Crystal & Symmetry & System & Theory & Remark & Result \\
\hline
RbSnBr3 & Pm-3m & - & PBE & - & theoretical density 3.674 g/cc; mean distance to the closest neighbouring atom 3.170 Å; lattice parameter a 5.854 Å; mean Rb–neighbor distance (12 nearest neighbors) 4.140 Å \\
MgInNb6 & P-4m2 & 2/2 superlattice & PBEsol & doubtful: the average over energy may be far from the value at the Fermi level itself, and can even change the other way & N(E) within ~0.4 eV of EF 1.291 states/eV per atom \\
Cu2RhNiAl4 & Pmm2 & - & WC & - & computed electronic band gap 0.0 eV \\
Co4NiPtCu2 & P2/m & 2/2 superlattice & SevenNet-l3i5 (machine-learned potential) & - & formation energy 0.0 eV per atom \\
MoSSe & - & freestanding sheet, parallel-stacked bilayer, Se on top of Mo & PBE & doubtful & VBM depth below vacuum 5.9 eV \\
MoVTeSSe2 & P3m1 & 1/1 superlattice & r2SCAN & - & computed electronic band gap 0.0 eV \\
WTe2 & - & freestanding sheet, untwisted bilayer, Te facing a hollow of the other layer & HSE06 & - & computed smallest valence-to-conduction band gap at the same k-point 1.579 eV \\
ordered InSe0.5S0.5 & - & freestanding sheet & HSE06@PBE & - & computed smallest valence-to-conduction band gap at the same k-point 2.551 eV \\
HgZnSiSe2S2 & C2 & 1/1 superlattice & PBEsol & - & formation energy -0.5 eV per atom \\
ordered InSb0.75As0.25 & Cm & - & PBE & - & mean distance to the closest neighbouring atom 2.782 Å; lattice parameter a 17.10 Å; unit-cell edge length b 4.609 Å; cell length c 7.966 Å; conventional unit cell angle β 117.7 degrees; mean In–neighbor distance (4 nearest neighbors) 2.827 Å \\
WS2 & - & sheet, two layers, parallel, S over S & r2SCAN & - & electron affinity 3.9 eV \\
Fe2MnCoB4 & Pm & 1 + 1 superlattice & RPBE & - & N(E) within ~0.4 eV of EF 0.668 states/eV per atom; spin polarization near EF -51.06 %; largest local magnetic moment (spin contribution) 1.539 μ_B \\
InGaSeTe & - & freestanding sheet, bilayer, one layer rotated by 180°, Se directly above Te & LAK & doubtful & electron affinity 4.1 eV \\
WSe2 & - & sheet, two layers, parallel, Se over W & PBE+D3(BJ) & doubtful & electron affinity 3.7 eV \\
ordered Zr0.5Ti0.5O2 & P2_12_12 & - & PBEsol & - & mean atomic volume 11 Å³/atom \\
ordered Al0.5Ga0.5Sb & P3m1 & 1/1 superlattice & r2SCAN & - & mean atomic volume 29 Å³/atom \\